{"formula": "gas-phase dissociation Cu(acac)(CO)⁻ → Cu(CO) + acac⁻", "case": "acac: acetylacetonato", "xc": "ωB97M-V//ωB97X-D3(BJ)", "remark": "not checked against measurements; the ion is at best metastable", "D(0 K) [eV]": 1.73}
{"formula": "gas-phase dissociation InCl3(NCMe)⁺ → InCl3⁺ + MeCN", "case": "NCMe: acetonitrile", "xc": "ωB97M-V//ωB97X-D3(BJ)", "remark": "not checked against measurements", "D(0 K) [eV]": 2.12}
{"formula": "the gas-phase dissociation SnOF2 → SnOF + F", "xc": "CCSD(T)//ωB97X-D3(BJ)", "remark": "not checked against measurements", "bond dissociation energy at 0 K [eV]": 3.88}
{"formula": "unsupported (011) nanosheet comprising 8 cationic layers of orthorhombic Pca21-HfO2", "case": "polar along c, each face carrying 2 × 2 F in place of 2 O per 37 Å²", "xc": "r²SCAN+rVV10", "remark": "not checked against measurements", "average Bader charge per cation in cation layer 7 from the P+ surface [e]": 2.68, "average Bader charge per cation in cation layer 8 from the P+ surface [e]": 2.70}
{"formula": "thermal ALD of Rh on Rh(111) from Rh(acac)(CO)2, then chd", "case": "doses: 10 Pa for 2 s then 100 Pa for 10 s, with 5 s purges, acac: acetylacetonate, chd: 1,3-cyclohexadiene", "xc": "a mean-field microkinetic model on optB88-vdW//rev-vdW-DF2 (worse than guessing on published processes)", "remark": "this model missed its lab check; the model has no sink for the precursor's carbon, so any that stays limits growth; no growth of Rh, with solid C favoured; that may be false, as this functional puts deposition too far uphill; not yet steady", "net number of Rh atoms deposited per unit area per cycle at 100 °C [atoms/nm²]": 0.086}
{"formula": "gas-phase dissociation HfCp(OH)⁻ → HfCp + OH⁻", "xc": "ωB97M-V//ωB97X-D3(BJ)", "remark": "not checked against measurements", "D(0 K) [eV]": 4.24}
{"formula": "(-111)-oriented monoclinic ZrO2 after surface hydroxylation (4.5 × 10¹⁴ OH/cm² in bridging sites)", "case": "surface Zr atom (bonded to 8 O; 1.6 Å below the adsorbate-free surface's top heavy atom) beside reacted acetylacetone (enol) (split into C5H7O2 (on Zr) and H (on O)), adsorbed at a surface density of 0.75 × 10¹⁴ per cm²", "xc": "PBEsol ΔSCF on r²SCAN+rVV10 geometries", "remark": "its lab check passed, but had no case like this; other products may be lower; less sure for a transition metal in a compound", "Zr 3d5/2 core-level shift with respect to the substrate line [eV]": 0.30}
{"formula": "O substitutional at the Cl site of freestanding single-layer BiOCl", "xc": "dielectric-dependent range-separated hybrid r²SCAN", "remark": "a charge is only barely stable", "stable charge state at midgap Fermi level [e]": -1, "maximum stable charge state [e]": 2, "most negative stable charge state [e]": -1}